DFT results

interstitial O at the asymmetric 48.9° grain boundary (1 -4 0)/(-10 -2 7) (Σ51) in bcc Mo, site ranked 3 of 121 from the most stable by a learned potential, 0.81 solute atoms per nm² | LAK + Landauer transport (remark: the same calculation in r2SCAN missed its lab check on pure metals' clean boundaries; the solute changed the boundary's structure) | specific resistance added to the clean boundary's 0.080 fΩ m² | specific resistance 1.15 fΩ m² | mean electron reflection probability (incident from the (1 -4 0) grain) 58.2 % | mean electron reflection probability (incident from the (-10 -2 7) grain) 56.2 % | Landauer conductance per area 0.4996 ×10¹⁵ S/m²
polar Pca2₁ ZrO2 containing Ba on 9.38% of cation sites together with compensating O-site vacancies on 4.69% of O sites, unstressed, one Zr29Ba3O61 SQS, uniform polarization inversion, SA-type oxygen displacement across the cation planes, Pbcm structure on the path | r²SCAN (remark: not checked against measurements; the polar phase is strongly distorted; includes an atom's hop to another site) | switching barrier 98.8 meV per formula unit | energy of the reversed state relative to the start, with the dopants left in place -19.8 meV per formula unit | spontaneous polarization (half the charge switched along c) 67.6 μC/cm²
gaseous Ta(NtBu)(NH2)3, name: triamido(tert-butylimido)tantalum | r²SCAN-D4//ωB97X-D3(BJ) (remark: not checked against measurements; the ion is at best metastable) | adiabatic electron affinity -0.36 eV | anion vertical detachment energy 0.64 eV
amorphous MoO3, OH coverage 4.1 nm⁻² (native MoOx model), reaction C3H9OSi* + H2O → C3H10OSi + OH* at a full inhibitor layer of (dimethylamino)trimethylsilane (bound by SiMe3(NMe2) + H* → SiC3H9* + C2H7N; 2.7 per nm²), cell footprint 1.46 nm² | r²SCAN+rVV10 (remark: this method missed its lab check on layers' densities and losses; a higher saddle may lie on the way; one patch of a glass that a learned potential made) | activation barrier (from the adsorbed state) 0.59 eV | transition-state energy (relative to the separated reactants) 0.15 eV
β-silicon nitride, Si on the N site complexed with a vacant N site, ground-state configuration in each charge state | HSE (remark: its two charges lie on unlike sites or axes; not checked against measurements) | transition level above the valence band top at a hydrostatic volume change of -1.5% (0/-2) 3.602 eV | transition level above the valence band top at a hydrostatic volume change of +1.5% (0/-2) 3.631 eV | transition level above the valence band top at -2% biaxial strain in the (001) plane (0/-2) 3.445 eV | transition level above the valence band top at +2% biaxial strain in the (001) plane (0/-2) 3.746 eV | transition level above the valence band top at -1% strain under uniaxial stress along [100] in the most favourable orientation (0/-2) 3.595 eV | transition level above the valence band top at +1% strain under uniaxial stress along [100] in the most favourable orientation (0/-2) 3.726 eV
amorphous multicomponent oxide with In, Ga and Zn cations in a mole ratio of 3:1:1, In atom (bonded to 5 O; 2.24 Å from the defect) at an O vacancy (charge +2; the missing O was bonded to 2 In and 2 Zn; nearest metals In at 2.2 Å, In at 2.3 Å, Zn at 2.4 Å, Zn at 2.8 Å and Zn at 3.0 Å) | HSE06 on r²SCAN geometries (remark: such values missed their lab check, which had only other elements; a learned potential made the glass; the sign means little, as η is near 1) | quadrupole coupling C_Q of ¹¹⁵In -408 MHz
gas-phase dissociative electron attachment e⁻ + SiH2MeCl → SiH2Me + Cl⁻ | PBE0-D3(BJ)//ωB97X-D3(BJ) (remark: not checked against measurements) | thermochemical threshold energy at 0 K 1.18 eV
chlorinated α-Al2O3(0001), with 5.1 terminal Cl and 5.1 bridging OH per nm² | HSE06 ΔSCF on r²SCAN+rVV10 geometries (remark: its lab check passed, but had no case like this; its calibration, in a metal, may not carry over) | core-level Al 2p3/2 binding energy (interior line, about 6 Å deep, from the vacuum level, calibrated to one measured line) 81.29 eV
H-transfer step from adsorbed NH3 to the Rh(211) surface, NH3* → NH2* + H* | r²SCAN+rVV10//rev-vdW-DF2 (remark: the same calculation in rev-vdW-DF2 missed its lab check; the slab's lower magnetic state isn't used) | activation barrier from the adsorbed reactant 0.86 eV | energy of the transition state relative to the gas-phase reactant -0.47 eV
bare Cu(111), HfCl4 adsorbed on a full inhibitor layer of 1-hexyne (bound by BuCCH → C6H9* + ½ H2; 6.1 per nm²), 1.48 nm² cell | r²SCAN+rVV10 | shortest distance from the molecule's Hf to an inhibitor's H 2.94 Å | height of the precursor's Hf above the undisturbed layer's top heavy atom 3.7 Å | net Bader charge of the adsorbed molecule -0.07 e
single Cu adatom on a free monolayer of MoS2, with one top S in 16 missing, no chemical reaction with the support | rev-vdW-DF2 (remark: the same calculation in r2SCAN+rVV10 missed its lab check) | binding energy against the free atom (positive if bound) 2.89 eV
the gas-phase reaction HfI4 + Si(OH)2(OSiH3)2 → Hf(OSi(OH)(OSiH3)2)I3 + HI, second reactant: a molecular model of a geminal silanol; surface modeled: silica | ωB97X-D3(BJ) (remark: another of the model's groups binds in the highest saddle, which may lie too low) | activation entropy at 298 K and 1 bar (from separated reactants, singlet path) -221.4 J/(mol K) | zero-point contribution to the activation enthalpy (from separated reactants, singlet path) -7.9 kJ/mol
surface reaction Si2H6* + F* → SiH3SiH2* + HF* on the Si-terminated Mo3Si(110) surface | r²SCAN+rVV10//rev-vdW-DF2 (remark: not checked against measurements; an adsorbate has partly split) | reaction energy (each species adsorbed separately) 0.60 eV
Al (aluminum) (space group Fm-3m, no. 225), Y_Al at the (111) intrinsic stacking fault | r²SCAN (VASP) (remark: this method missed its lab check) | change in the fault energy per 1% of sites (estimated for a dilute random solution) -22.0 mJ/m²
gaseous MnO3Cl, name: chlorotrioxomanganese | binary-encounter-Bethe (BEB) theory on Hartree-Fock orbitals with an ωB97M-V threshold (remark: not checked against measurements; its ionization threshold is unsure; Hartree-Fock's electronic state may differ from DFT's) | peak total electron-impact ionization cross section 8.95 Å² | electron energy at the peak of the ionization cross section 97 eV
SrTiO3 perovskite with 2 Y on Sr sites and 1 strontium vacancy per 8 f.u., lowest arrangement found, stress-free, space group Pmm2, pseudocubic axes a ≤ b ≤ c | PBEsol on r²SCAN+rVV10 geometries (remark: not checked against measurements) | mean Born effective charge of Sr along a 2.50 e | mean Born effective charge of Sr along b 2.52 e | mean Born effective charge of Sr along c 2.70 e | mean Born effective charge of Y along a 4.02 e | mean Born effective charge of Y along b 3.99 e | mean Born effective charge of Y along c 3.58 e
monoclinic (P21/c) Hf0.5Zr0.5O2 with Gd on 3.12% of the cation sites, Sc on 3.12% of the cation sites and compensating vacancies on 1.56% of the O sites, stress-free, one quasi-random Hf15Zr15GdScO63 cell | r²SCAN+rVV10 | monoclinic angle 99.1 degrees | volume per cation site 34.82 Å³
amorphous multicomponent oxide with In, Ga and Zn cations in a mole ratio of 2:2:1, Ga atom (bonded to 4 O; to 5 O without the defect; 3.69 Å from the defect) at interstitial H (charge -1; as a hydroxyl; nearest metals Ga at 2.3 Å, In at 2.5 Å, In at 2.7 Å, In at 2.9 Å and Zn at 3.2 Å) | r²SCAN (remark: not checked against measurements; a learned potential made the glass; metals trap two of the electrons, and in HSE06 such forms are almost never as stable as charge +1; without the cell's charged background, about 0.2 eV higher per unit of positive charge; with the core hole its sign may differ) | initial-state Ga 1s binding-energy shift (relative to its element's mean in the defect-free film) 0.04 eV | initial-state Ga 1s binding-energy shift (relative to the same atom without the defect) -0.04 eV
CoCp(CO) adsorbed on Al/Co-terminated CoAl(110) | r²SCAN+rVV10//rev-vdW-DF2 (remark: the same calculation in rev-vdW-DF2 missed its lab check; the slab's lower magnetic state isn't used) | formation energy (against Co(s), CH4(g), H2O(g) and H2(g)) 6.50 eV
RuH(PF3)* on Ru(0001) | rev-vdW-DF2 (remark: a bond is so stretched that an adsorbate may be little more than its pieces; a ligand is bound by another atom than usual) | net Bader charge on the adsorbate -0.19 e | work function change on adsorption (one adsorbate per 1.02 nm²) -0.19 eV | highest harmonic wavenumber of the adsorbate 1440 cm-1
MoCl5 adsorbed on bare β-Mo2N(001), coverage 0.69 per nm², intact | r²SCAN+rVV10 (remark: the surface is metastable, as it has a lower form) | shortest bond from adsorbate Mo to surface Mo 2.98 Å | shortest bond from adsorbate Cl to surface Mo 2.43 Å | largest change in Mo-Cl bond length on adsorption 0.234 Å
L12 AgPt3, at the r2SCAN equilibrium geometry | LAK | mean Fermi velocity 6.12 ×10⁵ m/s
pair of neutral Cu and Sr atoms in vacuum, positive sign corresponds to δ+ on Sr, lowest electronic state obtained | scalar-relativistic r²SCAN | dipole moment (2 Å apart) 1.39 D | dipole moment (2.2 Å apart) 1.57 D | dipole moment (2.4 Å apart) 1.94 D
amorphous multicomponent oxide with In, Ga and Zn cations in a mole ratio of 3:1:2, O atom (bonded to 1 In and 3 Zn; 2.84 Å from the defect) at an O vacancy holding one H (charge +1; as H on metal; the missing O was bonded to 1 In, 1 Ga and 2 Zn; nearest metals Ga at 1.7 Å, In at 2.2 Å, Zn at 2.9 Å, Zn at 3.0 Å and Zn at 3.0 Å) | HSE06 on r²SCAN geometries (remark: such values missed their lab check; a learned potential made the glass; includes a lasting rearrangement of the glass) | quadrupole coupling C_Q of ¹⁷O -3.43 MHz